Computed values

| Compound | System | Method | Remark | out-of-plane electric field E<sub>z</sub> inside the film (negative if antiparallel to P) [MV/cm] |
|---|---|---|---|---|
| zero-bias junction of FE ZrO<sub>2</sub>(001) (Pca2_1) with B-terminated ZrB<sub>2</sub>(0001) on both sides | 8-cation-layer monodomain film, abrupt interfaces, AlB<sub>2</sub>-type ZrB<sub>2</sub> electrodes strained to match, cubic fluorite as the polarization reference | PBEsol on r²SCAN+rVV10 geometries | not checked against measurements | 0.7 |
| a shorted capacitor of wurtzite AlN (0001) between Ti-ended TiN(111) electrodes | 10 cation planes thick, rock-salt TiN strained to fit the film, abrupt single-domain model | TASK on r²SCAN+rVV10 geometries | not checked against measurements; sensitive to spin | 2.5 |
| a shorted capacitor of wurtzite Al0.67Sc0.33N (0001) between Mo(110) electrodes | 8 cation planes thick, ordered alloy with zigzag chains of the rarer cation, bcc Mo strained to fit the film, abrupt single-domain model, with 1 N added for each outermost cation at its top interface, polarized toward the top interface | RPBE on r²SCAN+rVV10 geometries | not checked against measurements | 5.0 |
| a shorted capacitor of wurtzite Al0.67Sc0.33N (0001) between W(110) electrodes | 8 cation planes thick, ordered alloy with zigzag chains of the rarer cation, bcc W strained to fit the film, abrupt single-domain model | r²SCAN+rVV10 | not checked against measurements | 2.9 |
| (001)-oriented ferroelectric PbTiO<sub>3</sub> film (P4mm) sandwiched between short-circuited rhodium-terminated RhAl(001) electrodes | thickness 17 cation planes, terminated by TiO<sub>2</sub>, RhAl in the CsCl structure strained to match the ferroelectric, abrupt junctions, single-domain state | r²SCAN+rVV10 | not checked against measurements; the electrode is strained by up to 7.8%; carriers spilled into the film in r2SCAN+rVV10, so barriers and fields reflect a pinned band edge, not the interface | -3.4 |
| w-Al<sub>0.67</sub>Sc<sub>0.33</sub>N(0001) capacitor (Pt(111) electrodes, shorted, V = 0) | 8 cation planes thick, ordered alloy with zigzag chains of the rarer cation, fcc Pt strained to fit the film, abrupt single-domain model, with 1/3 H added for each outermost cation at its top interface, polarized away from the top interface | PBEsol on r²SCAN+rVV10 geometries | not checked against measurements | 0.8 |
| ferroelectric Pca2_1 HfO<sub>2</sub>(001) film sandwiched between W(110) electrodes under short-circuit conditions | 6 cation layers thick, bcc W strained to match the film, single domain with abrupt interfaces, polarization relative to cubic fluorite | r²SCAN+rVV10 | not checked against measurements; the film is so thin that its interfaces distort its middle | 2.1 |
| a shorted capacitor of polar (Pca21) Hf0.5Zr0.5O2 (001) between Rh(110) electrodes | 8 cation planes thick, ordered alloy, fcc Rh strained to fit the film, abrupt single-domain model, polarization counted from cubic fluorite | LDA on r²SCAN+rVV10 geometries | not checked against measurements | 0.6 |